aqueous [WO(C7H4O3)(OH)2(H2O)], distorted octahedral, singlet, ligand bound by 1 carboxyl O and 1 phenolic O; ligand, in any protonation state: salicylate by B3LYP-D4/C-PCM with no outer waters => d(W–O_phenolic) 1.935 Å, r(W–O_carboxyl) 2.009 Å, length of the terminal W–oxo bond 1.713 Å, W–OH bond length 1.898 Å, d(W–OH2) 2.373 Å